Calculated properties

PET-OMat-S (machine-learned potential) run on Ba1 La2 N2 Se2 Sr1 (Pc, #7) finished: atomic volume = 29 Å³ per atom
HSE06 run on InGaTe3 (P21/c) finished: atomic volume = 35 Å³ per atom